Calculated properties

DFT-PBEsol predicts that CdPbSe2 (space group P-4m2, No. 115) (remark: doubtful) has a hole eff. mass (directional harmonic avg.) of 0.687 m_e.

DFT-PBEsol gives Cu6Tl2SeS3 (space group Cm, No. 8) (remark: doubtful: the gap is so narrow that the bands may be inverted) a hole eff. mass (directional harmonic avg.) of 0.453 m_e.

optB88-vdW gives TlRbO2 (space group R-3m, No. 166) (remark: doubtful) a hole eff. mass (directional harmonic avg.) of 1.392 m_e.

DFT-PBEsol predicts that CdCa2Se3 (space group Immm, No. 71) (remark: doubtful) has a hole eff. mass (directional harmonic avg.) of 0.410 m_e.

r²SCAN+D3(BJ)-ATM gives Mg2ZnCdSe4 (space group Cm) a hole eff. mass (directional harmonic avg.) of 0.462 m_e.

SOGGA gives AgCuTlCsBr3Cl (space group P1, No. 1) a hole eff. mass (directional harmonic avg.) of 1.616 m_e.

DFT-PBEsol gives CaSrB4C4 (space group I422, No. 97) a hole eff. mass (directional harmonic avg.) of 0.512 m_e, a G_VRH of 96.76 GPa, an isotropic Young's modulus in the Voigt–Reuss–Hill (VRH) scheme of 235.0 GPa, an ω_max(Γ) of the simulation cell of 1284 cm^-1, an alloy formation enthalpy from the I4/mcm parent compounds CaB2C2 and SrB2C2 of 11.93 meV atom⁻¹ and a νH of 0.214.

rev-vdW-DF2 predicts that CdK2SiS3Te (space group Cm, No. 8) (remark: doubtful) has a hole eff. mass (directional harmonic avg.) of 1.064 m_e.

r²SCAN+rVV10 predicts that K2GeSeTe (space group P21/m, No. 11) has a hole eff. mass (directional harmonic avg.) of 0.438 m_e.

r²SCAN+D3(BJ) predicts that Al3GaInP5 (space group R3m, No. 160) has a hole eff. mass (directional harmonic avg.) of 0.360 m_e.

DFT-PBEsol predicts that InTlRb2Te2 (space group Pm, No. 6) has a hole eff. mass (directional harmonic avg.) of 0.701 m_e, a G_VRH of 6.08 GPa, an isotropic Young's modulus in the Voigt–Reuss–Hill (VRH) scheme of 16.07 GPa, an ω_max(Γ) of the simulation cell of 126.6 cm^-1, a νH of 0.322 and a polycrystalline longitudinal sound velocity of 2.131 km/s.

DFT-PBEsol predicts that PbIn2GeI4Br2 (space group Cm, No. 8) has a hole eff. mass (directional harmonic avg.) of 0.597 m_e, an ω_max(Γ) of the simulation cell of 146.2 cm^-1 and an alloy formation enthalpy from the Cm parent compounds InGeI2Br and InPbI2Br of 5.261 meV atom⁻¹.

DFT-r2SCAN gives SnNaCl3 (space group R3c, No. 161) a hole eff. mass (directional harmonic avg.) of 1.843 m_e and an ω_max(Γ) of the simulation cell of 262.6 cm^-1.

r²SCAN+rVV10 gives ordered Cd0.6Zn0.4Te (space group I-4m2, No. 119) a hole eff. mass (directional harmonic avg.) of 0.219 m_e.

AM05 gives SrAs2Sc2O7 (space group R32, No. 155) a hole eff. mass (directional harmonic avg.) of 2.088 m_e.

rSCAN predicts that InNaCs2Br4 (space group P2/m, No. 10) has a hole eff. mass (directional harmonic avg.) of 1.119 m_e.

AM05 predicts that Mg2Si2GeO8 (space group C2, No. 5) has a hole eff. mass (directional harmonic avg.) of 2.889 m_e.

WC predicts that Li3RbCsBr5 (space group Cm, No. 8) has a hole eff. mass (directional harmonic avg.) of 1.176 m_e, a G_VRH of 7.88 GPa, an isotropic Young's modulus in the Voigt–Reuss–Hill (VRH) scheme of 20.26 GPa, a νH of 0.286 and a polycrystalline longitudinal sound velocity of 2.697 km/s.

DFT-PBEsol gives Bi2Sr2O2S3 (space group C2/m, No. 12) a hole eff. mass (directional harmonic avg.) of 0.514 m_e, a G_VRH of 25.17 GPa, an isotropic Young's modulus in the Voigt–Reuss–Hill (VRH) scheme of 64.67 GPa, a νH of 0.285 and a polycrystalline longitudinal sound velocity of 3.730 km/s.

DFT-PBEsol gives Sn2SrBa3Te6 (space group Cm, No. 8) (remark: doubtful) a hole eff. mass (directional harmonic avg.) of 0.478 m_e.

DFT-PBEsol predicts that AgNaY2S4 (space group Pm, No. 6) (remark: doubtful) has a hole eff. mass (directional harmonic avg.) of 0.634 m_e.

MGGAC gives Be3MgS3Se (space group P3m1) a hole eff. mass (directional harmonic avg.) of 0.644 m_e.

DFT-r2SCAN predicts that InAl4PAs4 (space group R3m) has a hole eff. mass (directional harmonic avg.) of 0.292 m_e.

optB86b-vdW predicts that Mg2SrSe3 (space group Immm, No. 71) has a hole eff. mass (directional harmonic avg.) of 0.363 m_e.